wurtzite GaN (P63mc), Pt on Ga's site, charge -1, spin 1, about C3v symmetry, nucleus: Ga with 4 N at 1.90 to 1.96 Å, 3.03 Å from the atom with the most spin, mean of 3 alike / r2SCAN on HSE06 geometries (remark: the isotropic part lacks core polarization; in a test radical the isotropic part was over 25% off the all-electron value) / A$_{iso}$(⁶⁹Ga): 22.6 MHz / anisotropic part (A∥ − a$_{iso}$)/2 of the ⁶⁹Ga hyperfine interaction: 1.99 MHz
monoclinic Ga$_{2}$O$_{3}$, Ga vacancy neighboring a S-for-O substitution, charge 0, spin 1/2, on the Ga site with 4 O at a mean 1.84 Å and the O site with 3 Ga at a mean 1.87 Å, about C1 symmetry, nucleus: Ga with 6 O at 1.92 to 2.13 Å, 3.63 Å from the atom with the most spin / DD-PBE0 on HSE06 geometries (remark: a lower, rearranged state exists; the isotropic part lacks core polarization) / A$_{iso}$(⁶⁹Ga): -20.8 MHz / anisotropic part (A∥ − a$_{iso}$)/2 of the ⁶⁹Ga hyperfine interaction: 0.85 MHz
zinc-blende GaAs (F-43m), B on Ga's site next to a vacancy of As, charge 0, spin 1/2, about Cs symmetry, nucleus: Ga with 4 As at 2.45 to 2.49 Å, 3.92 Å from the atom with the most spin, mean of 2 alike / DFT-HSE06 (remark: this charge is never the stable one; the isotropic part lacks core polarization) / A$_{iso}$(⁶⁹Ga): 48.9 MHz / anisotropic part (A∥ − a$_{iso}$)/2 of the ⁶⁹Ga hyperfine interaction: 1.25 MHz
GaP, antisite P on the Ga sublattice, charge +1, spin 1/2, about C3v symmetry, nucleus: Ga with 4 P at 2.36 Å, 5.87 Å from the atom with the most spin, mean of 3 alike / DD-PBE0 on HSE06 geometries (remark: the isotropic part lacks core polarization) / A$_{iso}$(⁶⁹Ga): 40.4 MHz / anisotropic part (A∥ − a$_{iso}$)/2 of the ⁶⁹Ga hyperfine interaction: 2.00 MHz
InGaZnO$_{4}$ (P2/m, No. 10), W-for-In substitution neighboring a Li-for-Zn substitution, Ga and Zn ordered in rows, charge 0, spin 1, on the In site with 6 O at a mean 2.19 Å, about C1 symmetry, nucleus: Ga with 5 O at 1.84 to 2.17 Å, 3.59 Å from the atom with the most spin / DD-PBE0 on HSE06 geometries (remark: sensitive to the k-mesh; rough, as it's sensitive to the k-mesh; the isotropic part lacks core polarization) / A$_{iso}$(⁶⁹Ga): 14.3 MHz / anisotropic part (A∥ − a$_{iso}$)/2 of the ⁶⁹Ga hyperfine interaction: 0.72 MHz